1. HgCdS2 (Cmmm): GGA-PBEsol formation energy referenced to the P42/mnm phases of HgS and CdS 5.294 meV/atom
2. Hg3CdS4 (Amm2): GGA-PBEsol formation energy referenced to the P42/mnm phases of HgS and CdS 3.412 meV/atom